Simulation summary

| Crystal | Case | Theory | Remark | Surface stress along the cell's 4.30 Å edge (positive if tensile) [N/m] | Surface stress perpendicular to the cell's 4.30 Å edge (positive if tensile) [N/m] | Magnitude of the shear surface stress along the cell's 4.30 Å edge [N/m] |
|---|---|---|---|---|---|---|
| a free-standing (001) film of 8 cation layers cut from α-PbO2-type (Pbcn) GeO2 | indexed on a 4.3 × 5.3 × 4.8 Å cell, bare | r²SCAN+rVV10 | not checked against measurements | -2.87 | -2.30 | 0.00 |